Computed values

ZrMn6Al3As3 (space group P-6m2) (+4.5% biaxial strain in the (0001) plane, other dimensions held) was studied in SCAN, where its magnetic moment per atom equals 1.08 μB per atom.
the silver chromium zirconium selenide AgCrZrSe₄ (space group P2/m, No. 10) was studied in DFT (PBE), where its magnetic moment per atom equals 0.43 μB per atom.